{"formula": "Sr4Ir4CdInSi2", "sg": "I4mm", "xc": "optB88-vdW", "remark": "doubtful: it includes the strain energy of another functional's geometry", "formation energy [eV/atom]": -0.4}
{"formula": "tetragonal TiPtPd", "sg": "No. 129", "xc": "r2SCAN", "formation energy [eV/atom]": -0.8}
{"formula": "rhombohedral Ag2TiCl6", "sg": "No. 148", "xc": "r2SCAN", "formation energy [eV/atom]": -1.3}
{"formula": "tetragonal Cs3TlCl4", "sg": "No. 139", "xc": "r2SCAN", "formation energy [eV/atom]": -2.0}
{"formula": "orthorhombic TaPt", "sg": "No. 51", "xc": "TM", "formation energy [eV/atom]": -0.6}
{"formula": "Ba2MgSeO6", "sg": "Fm-3m", "xc": "GAM", "formation energy [eV/atom]": -1.7}
{"formula": "orthorhombic CrAu5", "sg": "No. 47", "xc": "r2SCAN+rVV10", "formation energy [eV/atom]": -0.1}
{"formula": "KLiIn2Se4", "sg": "I-4", "xc": "r2SCAN", "formation energy [eV/atom]": -1.0}
{"formula": "trigonal Cd4Mg2STe5", "sg": "No. 156", "xc": "HSE06", "remark": "doubtful: it includes the strain energy of another functional's geometry", "formation energy [eV/atom]": -0.8}
{"formula": "trigonal KGaAsH", "sg": "No. 156", "xc": "RPA@r2SCAN", "formation energy [eV/atom]": -0.5}
{"formula": "cubic PtIrSi", "sg": "No. 216", "xc": "RPA@r2SCAN", "formation energy [eV/atom]": -0.6}
{"formula": "Mg6IrRh2", "sg": "P-3m1", "xc": "r2SCAN", "formation energy [eV/atom]": -0.3}